orthorhombic Y-Pd-Au-Ga compound Y2PdAu3Ga4 (C222) by SCAN+rVV10 → average DOS within approximately ±0.4 eV of the Fermi level 0.432 states/eV per atom
tetragonal Co-Pt compound Co3Pt5 (P4/mmm) by LDA → average DOS within approximately ±0.4 eV of the Fermi level 1.188 states/eV per atom, near-EF spin polarization -44.31 %, maximum local spin moment 1.916 μB
Cr3Si-type triniobium aluminide, Co substituting for Nb, 1 in 24 by AM05 → average DOS within approximately ±0.4 eV of the Fermi level 1.160 states/eV per atom
trigonal Co-In compound Co2In3 (P-3m1), neutral native In interstitial, 30-atom cell by r²SCAN → average DOS within approximately ±0.4 eV of the Fermi level 0.643 states/eV per atom, near-EF spin polarization -54.39 %, maximum local spin moment 1.164 μB
monoclinic W2NbS3Te3 (Cm), N substituting for S (site 2 of 3), 1 in 9 by HSE → average DOS within approximately ±0.4 eV of the Fermi level 0.291 states/eV per atom
tetragonal Pd-Al compound PdAl5 (I4/mcm) by optB88-vdW → average DOS within approximately ±0.4 eV of the Fermi level 0.267 states/eV per atom
orthorhombic OsO2Cl2 (Fmmm) by MS-PBEl (remark: doubtful: the average over energy may be far from the value at the Fermi level itself, and can even change the other way) → average DOS within approximately ±0.4 eV of the Fermi level 0.632 states/eV per atom
tetragonal lanthanum nickel gallium silicide (La2Ni4GaSi3) (P-4m2) by TM → average DOS within approximately ±0.4 eV of the Fermi level 0.711 states/eV per atom